Computed values

Formula	Space group	Functional	Average volume per atom [A^3/atom]
SbGa2P2As	Imm2, No. 44	PET-MAD-S 1.6 (machine-learned potential)	24